Calculated properties

Within PBE+rVV10L, Se4 Sn1 V1 (space group P2/m) (-4.5% uniaxial strain along [010], other dimensions held) is found to have a magnetic moment per atom of 0.00 μB per atom.
Within GGA-PBE, ZrMn2Fe4Al6 (space group Immm) is found to have a magnetic moment per atom of 0.83 μB per atom.
MnRu (space group Pm-3m) was studied in DFT-LDA, where its magnetic moment per atom equals 1.50 μB per atom.
FePtNi (space group I4mm) was studied in r²SCAN, where its magnetic moment per atom equals 1.38 μB per atom.
Within DFT-LDA, MoO2 (space group Fm-3m) is found to have a magnetic moment per atom of 0.66 μB per atom.
Mn1 Zn3 (space group Pm-3m) (on the lattice of MnNi3) was studied in GGA-PBE, where its magnetic moment per atom equals 0.38 μB per atom.
Co2 Hf1 Sc1 (space group Fm-3m) was studied in GGA-PBEsol, where its magnetic moment per atom equals 0.20 μB per atom.
Within r²SCAN, Co2 O4 Tc1 (space group Imma) is found to have a magnetic moment per atom of 0.42 μB per atom.
MnPd4 (space group I4/mmm) was studied in GGA-PBEsol, where its magnetic moment per atom equals 0.86 μB per atom.
Cd1 Cu3 O4 (space group P3m1) was studied in r²SCAN, where its magnetic moment per atom equals 0.37 μB per atom.
Within PBE+U, K2 Ni3 O4 (space group C2/c) is found to have a magnetic moment per atom of 0.00 μB per atom.
Within GGA-PBEsol, Co2Ni5 (space group Immm) (-1% uniaxial strain along [100]) is found to have a magnetic moment per atom of 0.91 μB per atom.
Within GGA-PBEsol, O4 Ta1 V1 (space group P-4m2) is found to have a magnetic moment per atom of 0.33 μB per atom.
Within LDA+U, Hf3VS8 (space group P-3m1) (+2% biaxial strain in the (0001) plane) is found to have a magnetic moment per atom of 0.10 μB per atom.
Fe1 Li3 Ni4 O8 (space group C2/m) was studied in PBE+U, where its magnetic moment per atom equals 0.69 μB per atom.
Fe1 Ir2 Sn3 (space group Cmmm) was studied in r²SCAN, where its magnetic moment per atom equals 0.39 μB per atom.